Simulation summary

| Formula | Symmetry | Method | Result |
|---|---|---|---|
| Mg<sub>2</sub>CdTeSe<sub>2</sub> | Cmc2<sub>1</sub>, #36 | r2SCAN+rVV10 | VB1–VB2 splitting 0.00 eV |
| PbTh<sub>2</sub>N<sub>2</sub> | I4/mmm, #139 | r2SCAN | avg. Bader charge (Pb) -1.07 e; avg. Bader charge (Th) 2.27 e; avg. Bader charge (N) -1.73 e |
| Ni<sub>6</sub>Zn<sub>5</sub>Si | Immm, #71 | r2SCAN | interband ε<sub>2</sub> at 3 eV 7.6; interband ε<sub>2</sub> at 5 eV 8.2 |
| Tl<sub>3</sub>CdFe<sub>2</sub>F<sub>9</sub> | C2, #5 | r2SCAN+U | V/N 15.4 Å³ per atom |
| Li<sub>4</sub>BiNiO<sub>6</sub> | C2, #5 | r2SCAN+U | formation energy -1.66 eV/atom |
| strontium cobaltite | Cmc2<sub>1</sub>, #36 | r2SCAN+U | 3d orbital population per Co atom (occupied states) 6.8; centre of gravity of the occupied Co 3d states with respect to the Fermi energy -5.00 eV; 2p orbital population per O atom (occupied states) 5.1; centre of gravity of the occupied O 2p states with respect to the Fermi energy -2.54 eV |
| Eu3MgTa2O9 | P-3m1 | r2SCAN | energy above hull (E<sub>hull</sub>) 4 meV/atom; energy of cohesion 6.58 eV/atom; mass per unit volume 8.56 g cm⁻³; formation energy with SOC -3.255 eV/atom |
| Y<sub>8</sub>C<sub>3</sub>NSe<sub>4</sub> | R-3m, #166 | r2SCAN | worst-axis resistivity scaling figure of merit ρ<sub>0</sub> × λ 44.6 ×10⁻¹⁶ Ω m² |